At the LAK on r2SCAN geometries level, an In atom (bonded to 5 O; 3.90 Å from the defect) at an O vacancy holding two H (charge 0; as two H on metals; the missing O was bonded to 2 Ga and 2 Zn; nearest metals Ga at 1.8 Å, Zn at 2.1 Å, Ga at 2.7 Å, Zn at 2.7 Å and Zn at 3.6 Å) in a-InGaZnO₄ (low density, 5.24 g/cc) (remark: such values missed their lab check, which had only other elements; a learned potential made the glass; includes a lasting rearrangement of the glass) shows a C_Q(¹¹⁵In) of 157 MHz.
At the HSE06 on r2SCAN geometries level, an In atom (bonded to 5 O at 2.07 to 2.22 Å) (the higher in coupling of 2 such) in amorphous oxide with a metal composition of In:Ga:Zn = 3:1:1 (pristine, quenched model 2) (remark: such values missed their lab check, which had only other elements; a learned potential made the glass) shows a C_Q(¹¹⁵In) of 208 MHz.
At the LAK on r2SCAN geometries level, an In atom (bonded to 5 O; 3.98 Å from the defect) at interstitial H (charge -1; as H on metal; nearest metals In at 1.8 Å, Ga at 2.2 Å, Zn at 2.3 Å, In at 3.1 Å and In at 3.3 Å) in amorphous oxide with a metal composition of In:Ga:Zn = 3:1:2 (remark: such values missed their lab check, which had only other elements; a learned potential made the glass; usually not the lowest form at this charge) shows a C_Q(¹¹⁵In) of 327 MHz.
According to HSE06 on r2SCAN geometries, an In atom (bonded to 6 O; 3.13 Å from the defect) at an O vacancy holding two H (charge +2; as one H on metal and a hydroxyl; the missing O was bonded to 3 In; nearest metals In at 2.1 Å, In at 2.5 Å, Zn at 2.8 Å, In at 2.9 Å and Zn at 3.4 Å) in amorphous oxide with a metal composition of In:Ga:Zn = 4:2:3 (remark: such values missed their lab check, which had only other elements; a learned potential made the glass) has a C_Q(¹¹⁵In) of -119 MHz.
At the LAK on r2SCAN geometries level, an In atom (bonded to 5 O; 3.59 Å from the defect) at an O vacancy holding one H (charge +1; as H on metal; the missing O was bonded to 4 In; nearest metals In at 2.0 Å, In at 2.3 Å, In at 2.5 Å, In at 2.7 Å and In at 3.6 Å) in amorphous oxide with a metal composition of In:Ga:Zn = 2:1:1 (remark: such values missed their lab check, which had only other elements; a learned potential made the glass) shows a C_Q(¹¹⁵In) of 170 MHz.
At the HSE06 on r2SCAN geometries level, an In atom (bonded to 6 O at 2.06 to 2.58 Å) in amorphous oxide with a metal composition of In:Ga:Zn = 4:1:1 (pristine, quenched model 3) (remark: such values missed their lab check, which had only other elements; a learned potential made the glass) shows a C_Q(¹¹⁵In) of 256 MHz.
At the HSE06 on r2SCAN geometries level, an In atom (bonded to 5 O and 1 H; to 6 O without the defect; 2.05 Å from the defect) at an O vacancy holding one H (charge +1; as H on metal; the missing O was bonded to 3 In and 1 Ga; nearest metals Ga at 1.8 Å, In at 2.3 Å, In at 2.4 Å, Ga at 3.2 Å and In at 3.3 Å) in In-Ga-O in the amorphous phase (In:Ga at. ratio 1:1) (remark: such values missed their lab check, which had only other elements; a learned potential made the glass) shows a C_Q(¹¹⁵In) of -178 MHz.
According to DFT (r2SCAN), an In atom (bonded to 5 O; to 6 O without the defect; 2.62 Å from the defect) at an O vacancy holding one H (charge +1; as H on metal; the missing O was bonded to 4 In; nearest metals In at 1.8 Å, In at 2.6 Å, In at 2.6 Å, In at 3.6 Å and In at 3.6 Å) in amorphous In₂O₃ (remark: such values missed their lab check, which had only other elements; a learned potential made the glass; includes a lasting rearrangement of the glass) has a C_Q(¹¹⁵In) of 301 MHz and a quadrupolar asymmetry parameter ηQ of 0.22.